We ran the Boltzmann equation for a metal (on r2SCAN's electron-phonon coupling, with PBEsol's spin-orbit correction) on Ni5 Sn1 Zn2 in Cmmm, orthorhombic (spin-orbit: if heavy) and found that its phonon-limited resistivity at 300 K in r2SCAN, with any correction for spin-orbit coupling is 12.50 μΩ cm, its phonon-limited resistivity at 300 K along the best direction in r2SCAN, with any correction for spin-orbit coupling is 10.12 μΩ cm, its ratio of the highest to the lowest resistivity by direction in r2SCAN, with any correction for spin-orbit coupling is 2.17, its mean free path of electrons at 300 K in r2SCAN, with any correction for spin-orbit coupling is 18.4 nm, its Drude lifetime of the electrons at 300 K is 38.6 fs and its resistivity at 300 K of a square wire 8 nm wide in r2SCAN, with any correction for spin-orbit coupling is 30.6 μΩ cm.
We ran phonons alone in r2SCAN, at 300 K on Mg2 Ru1 Si1 in P63/mmc, hexagonal (spin-orbit: if heavy) and found that its phonon-limited resistivity at 300 K in r2SCAN, with any correction for spin-orbit coupling is 38.74 μΩ cm and its mean free path of electrons at 300 K in r2SCAN, with any correction for spin-orbit coupling is 3.2 nm.
We ran phonons alone in r2SCAN, at 300 K on N4 Sc5 in C2/m, monoclinic (spin-orbit: if heavy) and found that its phonon-limited resistivity at 300 K in r2SCAN, with any correction for spin-orbit coupling is 18.53 μΩ cm and its mean free path of electrons at 300 K in r2SCAN, with any correction for spin-orbit coupling is 13.9 nm.
We ran the Boltzmann equation for a metal (on r2SCAN's electron-phonon coupling, with PBEsol's spin-orbit correction) on BaInSn in P3m1 (spin-orbit: if heavy) and found that its phonon-limited resistivity at 300 K in r2SCAN, with any correction for spin-orbit coupling is 96.57 μΩ cm, its phonon-limited resistivity at 300 K along the best direction in r2SCAN, with any correction for spin-orbit coupling is 91.17 μΩ cm, its ratio of the highest to the lowest resistivity by direction in r2SCAN, with any correction for spin-orbit coupling is 1.20, its mean free path of electrons at 300 K in r2SCAN, with any correction for spin-orbit coupling is 3.2 nm, its Drude lifetime of the electrons at 300 K in r2SCAN, with any correction for spin-orbit coupling is 5.1 fs and its resistivity at 300 K of a square wire 8 nm wide in r2SCAN, with any correction for spin-orbit coupling is 125.6 μΩ cm.
When TaW2 in I4/mmm (spin-orbit: if heavy) is calculated with the Boltzmann equation for a metal (on r2SCAN's electron-phonon coupling, with PBEsol's spin-orbit correction), the phonon-limited resistivity at 300 K in r2SCAN, with any correction for spin-orbit coupling is 5.64 μΩ cm, the phonon-limited resistivity at 300 K along the best direction in r2SCAN, with any correction for spin-orbit coupling is 5.25 μΩ cm, the ratio of the highest to the lowest resistivity by direction in r2SCAN, with any correction for spin-orbit coupling is 1.26, the mean free path of electrons at 300 K in r2SCAN, with any correction for spin-orbit coupling is 20.3 nm, the Drude lifetime of the electrons at 300 K is 21.52 fs and the resistivity at 300 K of a square wire 8 nm wide in r2SCAN, with any correction for spin-orbit coupling is 19.5 μΩ cm.
We ran phonons alone in r2SCAN, at 300 K on Al3 Zr2 in Fdd2, orthorhombic (spin-orbit: if heavy) and found that its phonon-limited resistivity at 300 K in r2SCAN, with any correction for spin-orbit coupling is 35.62 μΩ cm and its mean free path of electrons at 300 K in r2SCAN, with any correction for spin-orbit coupling is 6.0 nm.
We ran the Boltzmann equation for a metal (on r2SCAN's electron-phonon coupling, with PBEsol's spin-orbit correction) on Ag1 Pd2 Pt1 in Pmmm, orthorhombic (spin-orbit: if heavy) and found that its phonon-limited resistivity at 300 K in r2SCAN, with any correction for spin-orbit coupling is 22.66 μΩ cm, its phonon-limited resistivity at 300 K along the best direction is 19.62 μΩ cm, its ratio of the highest to the lowest resistivity by direction is 1.33, its mean free path of electrons at 300 K in r2SCAN, with any correction for spin-orbit coupling is 5.8 nm, its Drude lifetime of the electrons at 300 K in r2SCAN, with any correction for spin-orbit coupling is 11.3 fs and its resistivity at 300 K of a square wire 8 nm wide in r2SCAN, with any correction for spin-orbit coupling is 26.6 μΩ cm.
We ran the Boltzmann equation for a metal (on r2SCAN's electron-phonon coupling, with PBEsol's spin-orbit correction) on Hf4GaGe in P4/mcc (spin-orbit: if heavy) and found that its phonon-limited resistivity at 300 K in r2SCAN, with any correction for spin-orbit coupling is 33.28 μΩ cm, its phonon-limited resistivity at 300 K along the best direction is 21.15 μΩ cm, its ratio of the highest to the lowest resistivity by direction is 2.21, its mean free path of electrons at 300 K in r2SCAN, with any correction for spin-orbit coupling is 5.6 nm, its Drude lifetime of the electrons at 300 K in r2SCAN, with any correction for spin-orbit coupling is 12.0 fs and its resistivity at 300 K of a square wire 8 nm wide in r2SCAN, with any correction for spin-orbit coupling is 29.0 μΩ cm.